Simulation summary

We ran r2SCAN+SOC on a (112̄0)-oriented PdPtSbI surface in P3m1 (t_film = 4.2 Å) and found that its work function Φ is 4.54 eV.

When a (0001)-oriented Cu₂ZrP₂ surface in P3̄m1 (t_film = 18.3 Å) is calculated with GGA-PBEsol, the work function Φ is 4.63 eV.

We ran GGA-PBEsol on a (100)-oriented TiNiGe₂ surface in Pmn2₁ (t_film = 7.7 Å) and found that its work function Φ is 4.37 eV.

When a (112̄0)-oriented VN surface in P6₃mc (t_film = 7.4 Å) is calculated with GGA-PBE, the work function Φ is 3.97 eV. As measured, VN (Fm-3m) has a work function of 3.56 eV.

When a (110)-oriented TaRu₂Al surface in P4/mmm (t_film = 8.7 Å) is calculated with GGA-PBEsol, the work function Φ is 4.75 eV.

We ran GGA-PBEsol on the (110) surface of Heusler Co2MnSi in Fm-3m (3.9 Å film) and found that its work function Φ is 4.74 eV.

We ran GGA-PBE on a (110)-oriented CaF2-type NiSi₂ surface (t_film = 3.8 Å) and found that its work function Φ is 4.51 eV. Measurements on NiSi2 (Fm-3m) find a work function of 5.03 eV.

When a (110)-oriented Heusler MnAu₂Al surface (t_film = 4.5 Å) is calculated with GGA-PBE, the work function Φ is 4.55 eV.

When a (100)-oriented BaAl₄ surface in I4/mmm (t_film = 6.9 Å) is calculated with r²SCAN, the work function Φ is 3.65 eV.

When a (110)-oriented RuNiAl₂ surface in P4/mmm (t_film = 10.5 Å) is calculated with GGA-PBEsol, the work function Φ is 4.89 eV.

We ran GGA-PBEsol on a (112̄0)-oriented TiWC surface in P3m1 (t_film = 4.5 Å) and found that its work function Φ is 3.72 eV.

We ran r²SCAN on the (100) surface of IrNiGaBi in Pmn21 (7.8 Å film) and found that its work function Φ is 4.33 eV.